Simulation summary

Formula, Symmetry, Case, measured, Method, Remark, Result
RbNaLiTlF6, P2_1, -, -, DFT-r2SCAN, -, energy of the self-trapped electron level below the conduction band edge 3.18 eV; electron self-trapping energy 1.32 eV; electron self-trapping energy at a metal or metalloid site 1.32 eV
Ca3AuN, Pm-3m, (100) surface, -, DFT-PBEsol, -, surface energy σ 0.7 J/m2
RaAcS2, I4_1/amd, -, -, DFT-r2SCAN, -, compression modulus 58 GPa
UHf23CO23N16(001) surface, Pm, -, -, DFT-r2SCAN, -, surface energy σ 1.2 J/m2
Sc2Ni2SnTe, I-42d, -, -, DFT-HSE06, -, calculated E_gap 0.4 eV
Si2Te2SeS, C2, -, -, DFT-HSE06, -, calculated E_gap 2.1 eV
MgSe, Cmcm, -, "MgSe (NaCl type (B1), Fm-3m): formation enthalpy = -272 kJ/mol, or -1.41 eV/atom (298 K)", r2SCAN+rVV10, -, E_f -1.4 eV atom⁻¹
Rb3Mg2Cl7, I4/mmm, -, -, r2SCAN+rVV10, -, E_f -2.3 eV atom⁻¹
Pb4Pt3Sn5O24, P2, -, -, r2SCAN+rVV10, -, total magnetic moment per atom 0.0 μ_B/atom
WRe3Fe4P4, Pmc2_1, -, -, DFT-r2SCAN, -, shear modulus G 172 GPa; elastic modulus (E) 437 GPa
FeCo2Pd3, P4/mmm, -, -, DFT-r2SCAN, -, total magnetic moment per atom 1.3 μ_B/atom
TlScSiS4, C2/m, -, -, DFT-r2SCAN, -, theoretical density 3.80 g/cm^3; E_hull (compound itself excluded from the hull) 19 meV per atom; cohesive energy 4.47 eV atom⁻¹
Cs2NiTe2, Cmmm, -, -, DFT-HSE06, -, calculated minimum vertical gap between the valence and conduction bands 2.19 eV; calculated SOC-corrected band gap 1.40 eV
Ca2Dy15I16Cl31, P1, -, -, DFT-HSE06, 4f levels left out, calculated E_gap 1.1 eV
TlSc3(BO3)4, R32, -, -, r2SCAN+rVV10, -, E_f -2.9 eV atom⁻¹
Ba2Sc4Os2SnGe, P4/nmm, -, -, DFT-PBEsol, -, shear modulus G 30 GPa; elastic modulus (E) 76 GPa